DFT results

Crystal; Space group; Case; Functional; Remark; Result
scission of chemisorbed SiFN(CH3)2 into adsorbed N(CH3)2 and adsorbed SiF on CsCl-type RuSi(110) with Ru/Si termination; -; -; harmonic transition-state theory on optB88-vdW//rev-vdW-DF2; the same calculation in rev-vdW-DF2 missed its lab check on barriers; "log10 of the forward rate constant in s⁻¹ (200 °C) 2.8; log10 of the forward rate constant in s⁻¹ (300 °C) 4.6; log10 of the forward rate constant in s⁻¹ (400 °C) 5.9; log10 of the backward rate constant in s⁻¹ (300 °C, per site at unit coverages) 11.9"
bare C54-TiSi2(001); -; "reaction RuCp2 → C10H9Ru* + H* (by C-H scission, with further changes of bonds; RuCp2 = bis(cyclopentadienyl)ruthenium), 1.57 nm² cell"; optB88-vdW//r2SCAN+rVV10; "not checked against measurements; other bonds change too; the slab has a lower form"; reaction energy (from the separated reactants to the adsorbed products, with the surface annealed) -2.99 eV
3R-MoS2; R3m; interstitial Al; HSE06 + a hydrogenic model with r2SCAN's band mass; "a lower state may be missing; this method missed its lab check"; "transition level above valence band (+1/0) 1.26 eV; transition level below conduction band (+1/0) 0.08 eV"
gas-phase EI fragmentation CClBrI2 + e⁻ → [CClBrI]⁺ + I + 2e⁻; -; -; PBE0-D3(BJ)//ωB97X-D3(BJ); -; thermochemical threshold energy at 0 K 9.29 eV
(100) HfF4; -; reaction Hf(acac)4* → Hf vacancy + Hf(acac)4(g) at a top Hf atom (originally bonded to 6 F), surface area of 1.52 nm² per cell; RPBE//r2SCAN+rVV10; "not checked against measurements; a state may be metastable; crowded by its periodic images"; desorption energy of the etch product -2.69 eV
corundum (Al2O3); -; Bi at the Al position, charge -2, atom: O with 3 Al at 1.81 to 1.91 Å, 1 Bi at 2.15 Å and 1 O at 2.28 Å, 2.2 Å from the defect; HSE06 ΔSCF on r2SCAN geometries; such values missed their lab check; core-level O 1s binding-energy shift (relative to the perfect crystal) -1.48 eV
H2S adsorbed on fluorinated hexagonal La2O3(0001), with 15.0 F per nm²; -; coverage 0.83 per nm², intact; r2SCAN+rVV10; "one of several forms of this termination; the surface is metastable, as it has a lower form"; "shortest bond from adsorbate S to surface La 3.18 Å; largest change in S-H bond length on adsorption 0.003 Å"
RhMg2; I4/mmm; relaxed using the r2SCAN functional; PBEsol + Boltzmann transport with a constant mean free path; the same calculation in r2SCAN missed its lab check; "ordinary weak-field Hall coefficient at 295 K (negative if electron-like) (field along a) 0.538 ×10⁻¹⁰ m³/C; ordinary weak-field Hall coefficient at 295 K (negative if electron-like) (field along c) 3.75 ×10⁻¹⁰ m³/C; ordinary weak-field Hall coefficient at 295 K (negative if electron-like) (averaged over directions) 1.61 ×10⁻¹⁰ m³/C"
tetragonal (P42/nmc) HfO2 with Zr on 50% of the cation sites, with the dopants filling adjacent cation planes in turn, normal to the polar phase's c axis; -; stress-free, Hf16Zr16O64 cell; r2SCAN+rVV10; not checked against measurements; "Hill bulk modulus 202 GPa; Hill shear modulus 76 GPa"
CH3CHCH_ads → CH3CCH_ads + H_ads on silicon-terminated TaSi2(10-12); -; -; r2SCAN+rVV10//rev-vdW-DF2; the same calculation in rev-vdW-DF2 missed its lab check; activation barrier from the adsorbed reactant 0.73 eV
the reaction Al(C2H5)2I* → Al(C2H5)2* + I* on Al/Sc-terminated Al3Sc(111); -; -; harmonic transition-state theory on rev-vdW-DF2; "this method missed its lab check on barriers; an adsorbate has partly split; no saddle, as the path falls straight to the products"; "log10 of the forward rate constant in s⁻¹ (200 °C) 11.8; log10 of the forward rate constant in s⁻¹ (300 °C) 11.9; log10 of the forward rate constant in s⁻¹ (400 °C) 11.9"
reaction 2 Ru(Me-amd)2(CO)2(g) + 3 SiH4(g) → Ru2Si3(s) + 6 C2H4(g) + 4 HCN(g) + 4 CO(g) + 4 H2(g) + 4 NH3(g); -; Me-amd: N,N'-dimethylacetamidinate; ωB97M(2) with measured sublimation enthalpies and rev-vdW-DF2's formation energy of the solid; the same calculation in ωB97M-V missed its lab check; reaction enthalpy at 298 K 5.08 eV
elementary step star-C4(ads) → CCC(ads) + C(ads) on Ru(10-15); -; star-C4: three bare carbon atoms around a fourth; rev-vdW-DF2; -; "C-C distance in the transition state (breaking bond) 1.89 Å; magnitude of the transition state's imaginary frequency (rigid slab) 368 cm-1; net Bader charge on the adsorbate in the transition state -1.65 e; zero-point correction to the forward barrier -0.06 eV"
C-type Y2O3; -; F at an interstitial site, ground-state configuration along the migration path; r²SCAN; "a rival form or path lies close; not checked against measurements"; "lowest principal value of the elastic dipole (positive if it expands the crystal) (charge -1, Fermi level at the valence band top) 4.0 eV; middle principal value of the elastic dipole (positive if it expands the crystal) (charge -1, Fermi level at the valence band top) 6.1 eV; highest principal value of the elastic dipole (positive if it expands the crystal) (charge -1, Fermi level at the valence band top) 6.1 eV"
Pbcn Hf0.5Zr0.5O2 (100) slab in vacuum (6 cation layers); -; -3% equibiaxial strain, adsorbate-free, plane-by-plane Hf/Zr alternation, hkl relative to a 4.9 × 5.7 × 5.2 Å cell; r2SCAN+rVV10; "not checked against measurements; the film left that phase as it relaxed, and what it became depends on the search"; "excess energy per surface area (mean of both faces, relative to the equally strained crystal) 1.678 J/m²; energy relative to the bulk monoclinic (P21/c) phase without strain 642.6 meV per cation; magnitude of the difference between its faces' vacuum levels 0.00 eV"
hydroxylated monoclinic-phase ZrO2 (-111), bridging OH site density 4.5 per nm²; -; "reaction O-H* + O-Zr(NEtMe)3* → (O)2Zr(NEtMe)2* + HNEtMe (later ligand exchange; following O-H* + Zr(NEtMe)4 → O-Zr(NEtMe)3* + HNEtMe; the grafted Zr is bonded to two O of the surface), A = 1.33 nm² per surface cell"; RPBE//r2SCAN+rVV10; r2SCAN+rVV10 missed its lab check on barriers; "activation barrier 0.62 eV; reverse barrier (from the adsorbed products) 0.66 eV"
organosilicate glass (SiCOH) with one methyl group to three Si (modelled as Si30C10O55H30); -; one NH3 molecule, at one cell's bottleneck, centred 1.92 Å from the nearest atom of the undisturbed glass, closest contact N to H 2.20 Å; transition-state theory on r2SCAN+rVV10; "not checked against measurements; the glass is a bond-switching model; uncertain by an order of magnitude or more; a real film may be far more permeable"; "log10 of the permeability in mol/(m s Pa) (that cell's, dilute gas, 200 °C) -14.3; log10 of the permeability in mol/(m s Pa) (that cell's, dilute gas, 400 °C) -14.3"
gas-phase dissociative electron attachment e⁻ + GeMe3(OSiH3) → GeMe3 + SiH3O⁻; -; -; B2GP-PLYP-D3(BJ)//ωB97X-D3(BJ); not checked against measurements; thermochemical threshold energy at 0 K 1.71 eV
RhH(CO)2* + H* -> Rh(CO)2* + H2* on Rh (111); -; -; rev-vdW-DF2; this method puts whole depositions too far uphill; reaction energy (each species adsorbed separately) 0.44 eV
interstitial Be in amorphous Al2O3; -; q = +2, midgap Fermi level, mean over the most stable site in each supercell; r²SCAN; "not checked against measurements; a learned potential made the glass; the glass settled further in some cells"; "solution energy (against bulk Be) -1.94 eV; solution energy (against a free Be atom) -5.73 eV"
monoclinic HfO2; P21/c; Pb at the Hf position, charge -2, atom: O with 2 Hf at 1.95 to 2.05 Å and 1 Pb at 2.27 Å, 2.3 Å from the defect; HSE06 ΔSCF on r2SCAN geometries; such values missed their lab check; "core-level O 1s binding-energy shift (relative to the same site in the perfect crystal) -1.04 eV; core-level O 1s binding-energy shift (relative to the mean over O's sites in the perfect crystal) -1.30 eV"
non-crystalline In–Ga–Zn oxide with [In]:[Ga]:[Zn] = 1:1:2; -; "O atom (neighbours Zn at 1.94 Å (which has 3 O), Zn at 1.99 Å (3 O), In at 2.25 Å (6 O), In at 2.26 Å (5 O); 2.8 Å from the defect) at an O vacancy (charge +1; the missing O was bonded to 1 In, 1 Ga and 2 Zn; nearest metals Zn at 1.7 Å, Zn at 2.0 Å, In at 2.3 Å, Ga at 2.9 Å and Ga at 3.7 Å)"; HSE06 on r2SCAN geometries; "not checked against measurements; a learned potential made the glass; this form is never the stable one in HSE06"; "isotropic ¹⁷O hyperfine coupling -55.4 MHz; principal ¹⁷O hyperfine value (smallest in size) -44.3 MHz; principal ¹⁷O hyperfine value (middle in size) -44.6 MHz; principal ¹⁷O hyperfine value (largest in size) -77.4 MHz"
adsorbed layer of SiH3 on Si-terminated Mo5Si3(110); -; in-plane cell area 1.01 nm²; RPBE//rev-vdW-DF2; not checked against measurements; "mean formation energy per adsorbate (8.0 per nm², against SiH4(g) and H2(g)) 0.11 eV; mean formation energy per adsorbate (9.0 per nm², against SiH4(g) and H2(g)) 0.29 eV"
Mg/Hf co-doped rocksalt GaN with 8.33% Mg and 8.33% Hf on the cation sites; -; fully relaxed, single Ga40Mg4Hf4N48 SQS; PBEsol; the same calculation in r2SCAN+rVV10 missed its lab check; energy relative to the wurtzite phase 594.0 meV per formula unit